Calculated properties

* TiCoSi (space group Pnma), on the lattice of VCoSi: PBEsol (remark: doubtful: the average over energy may be far from the value at the Fermi level itself, and can even change the other way) density of states within about 0.4 eV of the Fermi level 0.730 states/eV per atom
* TaMnB4 (space group #186), ISPIN = 1: PBEsol density of states within about 0.4 eV of the Fermi level 0.511 states/eV per atom, energy relative to the ferromagnetic start 55.70 meV per Mn atom
* Sc3NiSi3 (space group #12), biaxial ε∥ = -4.5%, (001) plane: MS2 density of states within about 0.4 eV of the Fermi level 0.549 states/eV per atom
* Fe3Pt2 (space group P4/mmm), no spin: PBEsol density of states within about 0.4 eV of the Fermi level 1.827 states/eV per atom, energy relative to the ferromagnetic start 358.5 meV per Fe atom
* Ni3Au4 (space group #8), ISPIN = 1: WC density of states within about 0.4 eV of the Fermi level 1.371 states/eV per atom, energy relative to the ferromagnetic start 11.62 meV per Ni atom
* Hf7NbC4 (space group #160): rev-vdW-DF2 density of states within about 0.4 eV of the Fermi level 0.418 states/eV per atom
* Co9Cu5 (space group #156): PBE density of states within about 0.4 eV of the Fermi level 0.886 states/eV per atom, spin polarisation near the Fermi level -58.77 %, largest spin moment on one atom 1.688 μB
* GeBiGaTe4 (space group P2), on the lattice of GeBiSbTe4: PBE density of states within about 0.4 eV of the Fermi level 0.308 states/eV per atom
* TiTaNbRu3 (space group #25): r2SCAN density of states within about 0.4 eV of the Fermi level 0.732 states/eV per atom
* NiCo2B (space group #62): SCAN density of states within about 0.4 eV of the Fermi level 0.727 states/eV per atom, spin polarisation near the Fermi level -55.84 %, largest spin moment on one atom 1.499 μB
* ZrNi6Si6 (space group P6/mmm), +0.75% uniaxial strain along [0001]: r2SCAN density of states within about 0.4 eV of the Fermi level 0.544 states/eV per atom, energy relative to the unstrained cell 0.889 meV/atom, uniaxial stress, positive in tension 3.027 GPa
* In5Sn7 (space group #107): vdW-DF density of states within about 0.4 eV of the Fermi level 0.559 states/eV per atom
* Pd2Se3S (space group #4): rev-vdW-DF2 (remark: doubtful) density of states within about 0.4 eV of the Fermi level 0.222 states/eV per atom
* WSnSe4 (space group #31), under 4 GPa pressure: PBEsol density of states within about 0.4 eV of the Fermi level 0.429 states/eV per atom
* orthorhombic TiNiSi (space group #62), under 6 GPa pressure: PBE density of states within about 0.4 eV of the Fermi level 0.528 states/eV per atom
* AuAg2CuIn12 (space group #25), biaxial ε∥ = +1.6%, (100) plane: PBEsol density of states within about 0.4 eV of the Fermi level 0.358 states/eV per atom, mean in-plane stress, positive in tension 1.045 GPa